With PBEsol, we obtain for KBa2BiO5 (Immm) (-2% biaxial strain in the (010) plane) a lowest optical phonon at the zone centre (negative if imaginary) of -38.46 cm⁻¹, a mean electronic relative permittivity of 4.294 and a long-wavelength refractive index (mean over directions) of 2.072. Calculations on NaAlGe (F-43m) with PBEsol yield a shear modulus (Hill average) of 33.90 GPa, a Young's modulus (Hill average) of 82.37 GPa, an elastic constant C11 of 105.5 GPa, an elastic constant C12 of 19.46 GPa and an elastic constant C44 of 28.91 GPa. With HSE06, we obtain for BaPtZn$_2$Sn (I4mm) a density of states within about 0.2 eV of the Fermi level of 0.384 states/eV per atom. With PET-OMat-S (machine-learned potential), we obtain for TiIrPt$_2$ (P4/mmm) a bulk modulus of 252 GPa. Calculations on ordered Mg$_{0.5}$Zn$_{0.5}$O (C2/m) (at a pressure of 2.5 GPa) with PBEsol (remark: without LO-TO splitting) yield a highest zone-center phonon frequency of 543 cm⁻¹. Calculations on ordered Mg$_{0.2}$Cd$_{0.8}$Te (I-4) with r2SCAN (remark: doubtful) yield a lattice thermal conductivity along the c axis at 300 K of 4.313 W/(m K). Calculations on W$_3$Fe$_5$ (P4/mmm) (at a pressure of 4.5 GPa) with PBEsol+SOC yield a density of states within about 0.2 eV of the Fermi level of 0.802 states/eV per atom, a largest spin moment on one atom of 2.037 μB and a largest orbital moment on one atom, in size of 0.096 μB. Calculations on Si$_2$GeSSe$_5$ (P3m1) with r2SCAN+rVV10 yield a hole mass (harmonic mean over directions) of 0.392 m_e.